First-principles data

Within DFT (PBEsol), a Co-on-Ni substitution in Au2 Fe1 Ni1 (No. 99) (1 in 8) is found to have a lattice constant a of 2.783 Å, a lattice parameter c of 7.265 Å, a mean distance between the dopant and its 12 nearest neighbours of 2.632 Å and a ΔV/V (per-atom volumes) of 0.127 %. Within DFT (PBEsol), a (100)-oriented Ag2 Ni1 Zn5 surface (No. 139) (4.0 Å film) is found to have a DOS within ~0.2 eV of EF of 0.422 states/eV per atom. K substituting for Sr in Sr2PdGa10 (I4/mmm) (1 in 4) was studied in DFT (PBEsol) (remark: doubtful: it relaxed to a cell whose proportions differ from the given one's by over 8%), where its substitutional energy equals 1.51 eV. Pb5 S5 Te1 Zn1 (No. 1) was studied in HSE06 hybrid DFT, where its calculated largest energy gap near the Fermi level equals 1.488 eV and its calculated occupied-unoccupied gap equals 1.488 eV. An As-on-N substitution (site 2 of 2) in Al2 C3 Hf8 N3 (No. 164) (1 in 9) was studied in r2SCAN meta-GGA, where its DOS within ~0.4 eV of EF equals 0.262 states/eV per atom. Within HSE06 hybrid DFT, the (110) surface of PtPdCu2 (Fm-3m) (10.5 Å film) is found to have an E_vac − EF of 5.30 eV. a (110)-oriented Ni1 Ta8 surface (No. 139) (6.7 Å film) was studied in DFT (PBEsol), where its DOS within ~0.2 eV of EF equals 1.212 states/eV per atom. The (100) surface of Sr2InAs2 (Cmc21) (4.3 Å film) was studied in DFT (PBEsol), where its mean distance to the closest neighbouring atom equals 2.839 Å, its distance between the top and bottom atomic planes of the slab equals 3.339 Å and its shortest interatomic contact equals 2.647 Å.